Task: estimate the RPA@r²SCAN result for Pd4AgAu3 (R-3m).
Answer: mixing enthalpy with respect to R-3m PdAg and R-3m PdAu -5.592 meV per atom